First-principles data

Calculations on a 2D sheet of monoclinic calcium magnesium iodide CaMg$_{2}$I$_{6}$ [No. 12] (1 layer) with PBE+D3(BJ) yield a conduction band minimum below the vacuum level of 2.8 eV. With PBE, we obtain for cubic lead fluoride(111) surface (13.8 Å film) a conduction band minimum below the vacuum level of 2.4 eV. Calculations on a sheet of ZrPtS2Se2 [Pm] (1 layer) with rev-vdW-DF2 (remark: doubtful) yield a conduction band minimum below the vacuum level of 5.4 eV. Calculations on monoclinic Sn$_{2}$Sb$_{2}$Se$_{5}$(010) surface [No. 8] (11.8 Å film) with r²SCAN yield a conduction band minimum below the vacuum level of 3.8 eV. With LDA, we obtain for a sheet of Sc2Te3 [R-3m] (3 layers) a conduction band minimum below the vacuum level of 5.2 eV. Calculations on the (110) surface of Cs2NiO2 [I4/mmm] (6.2 Å film) with PBEsol yield a conduction band minimum below the vacuum level of 2.4 eV. With HSE06@PBE, we obtain for monoclinic Sn$_{2}$GeSeTe$_{2}$(010) surface [No. 11] (6.5 Å film) a conduction band minimum below the vacuum level of 3.9 eV. With PBE+D3, we obtain for the (010) surface of Bi3SbSeTe5 [Cm] (6.5 Å film) (remark: doubtful: the cell's symmetry or starting geometry may have kept it from a lower structure) a conduction band minimum below the vacuum level of 3.9 eV.